{"compound": "polar orthorhombic HfO2 whose cation sites are 6.25% Al and 3.12% Ti, with 1.56% of the O sites vacant to compensate", "system": "0 GPa, Hf29Al2TiO63 quasirandom supercell, single configuration", "method": "r²SCAN+rVV10", "volume per cation site [Å³]": 32.76, "mean polar displacement of the anions from their fluorite sites [Å]": 0.236}
{"compound": "gaseous ZnEt2(NMe3)", "system": "name: diethyl(trimethylamine)zinc", "method": "PBE0-D3(BJ)//ωB97X-D3(BJ)", "remark": "not checked against measurements", "vertical ionization energy [eV]": 7.56, "adiabatic ionization energy [eV]": 6.82}
{"compound": "amorphous SiO2 with 4.1 OH per 100 Å² of surface", "system": "isopropoxodimethylaluminium adsorbed, surface cell area 1.45 nm²", "method": "transition-state theory on HSE06-D3(BJ)//r²SCAN+rVV10", "remark": "not checked against measurements; one patch of a glass that a learned potential made; the reference surface relaxed to a lower form; the slab has a lower form", "Arrhenius activation energy of molecular desorption (250 °C) [eV]": 1.76, "log10 of the rate constant of molecular desorption in s⁻¹ (150 °C)": -0.4, "log10 of the rate constant of molecular desorption in s⁻¹ (250 °C)": 3.6, "log10 of the rate constant of molecular desorption in s⁻¹ (350 °C)": 6.3, "log10 of the rate constant of molecular desorption in s⁻¹ (450 °C)": 8.3}
{"compound": "Ga vacancy plus added H near the amorphous SiO2/amorphous InGaZnO4 interface", "system": "a-InGaZnO4 side of interface 1, d = 2.6 Å", "method": "r2SCAN", "remark": "one site in one model; a metastable level in HSE06; the glass itself may hold the carrier; includes a wider rearrangement of the stack; the same calculation in HSE06 missed its lab check", "transition level above valence band of amorphous InGaZnO4 (0/-1) [eV]": 0.97, "transition level above valence band of amorphous InGaZnO4 (-1/-2) [eV]": 0.34}
{"compound": "yttrium replacing hafnium paired with a vacancy of oxygen at the 180-degree domain wall on (100) in polar orthorhombic (Pca21) Hf0.5Zr0.5O2", "system": "DW with tetragonal motif retained and polar layers lined up, [001] layered cation order, net defect charge +1 e, frac. coords (0, 0, 0) and (0.25, -0.25, -0.25) in the nonpolar parent, O site (CN 3), 51 Å² of DW per defect", "method": "HSE06 on r²SCAN+rVV10 geometries", "remark": "not checked against measurements; uncorrected for its images' field, which can attract the wall", "size of its energy difference between the two domains [eV]": 0.186}
{"compound": "splitting of a free CHFI2 molecule into neutral CFI2 and H fragments", "method": "PBE0-D3(BJ)//ωB97X-D3(BJ)", "remark": "not checked against measurements", "bond dissociation energy at 0 K [eV]": 3.83}
{"compound": "the gas-phase reaction SiCl(CH3)3 + Si(OH)3(Si(OH)3) → Si(CH3)3(Si(OH)3) + SiCl(OH)3", "system": "second reactant: a molecular model of an oxygen vacancy, which is an Si-Si bond; surface modeled: silica", "method": "CCSD(T)//ωB97X-D3(BJ)", "remark": "not checked against measurements", "reaction enthalpy at 298 K [kJ/mol]": 7.5}
{"compound": "gas-phase dissociative ionization e⁻ + AlH(NHtBu) → AlH + NHtBu⁺ (rearranged) + 2 e⁻", "method": "CCSD(T)//ωB97X-D3(BJ)", "remark": "not checked against measurements", "thermochemical threshold energy at 0 K [eV]": 7.84}